DFT results

Be1 P2 (P2₁/c) by DFT (PBEsol) => calculated largest energy gap near the Fermi level 0.881 eV, calculated E_LUMO − E_HOMO 0.881 eV
C1 Ge3 Si4 (100) (I4̄2m), 10.5 Å film by DFT (PBEsol) => electron affinity χ 4.80 eV
Al2 Cu5 Ni1 (P4/mmm), neutral Cu-on-Al antisite defect (Cu_Al) (next to 8 Cu and 4 Ni), 32-atom cell, from the pure elements by WC (remark: doubtful: it includes the strain energy of another functional's geometry) => ΔE_f 1.29 eV
F6 Rb3 Sb1 (R3), Cl substituting for F (Cl_F) (site 1 of 2), 1 in 24 by hybrid DFT (HSE06) => calculated largest energy gap near the Fermi level 5.367 eV, calculated E_LUMO − E_HOMO 5.367 eV
Ga1 Mn1 Ni1 Rh1 (F4̄3m), neutral Ga-on-Ni antisite defect (Ga_Ni), 32-atom cell by DFT (r2SCAN) => density of electronic states g(E) within roughly 0.4 eV on either side of the Fermi level 0.368 states/eV per atom, spin polarisation of the electronic states near the Fermi level -0.36 %, total magnetic moment per cell 38.71 μ_B, maximum local spin moment 3.841 μ_B
Al2 Mo2 Ti1 (100) (P4/mbm), 13.5 Å film by rev-vdW-DF2 => workfunction 4.38 eV
CrIrNi, (010) film, about 8 Å thick (on the ordered crystal's own axes), with W for the outermost Cr by HISS => workfunction 5.45 eV
As1 B3 N1 P1 (010) (Cm), 5.9 Å film by DFT (r2SCAN) => electron affinity χ 4.16 eV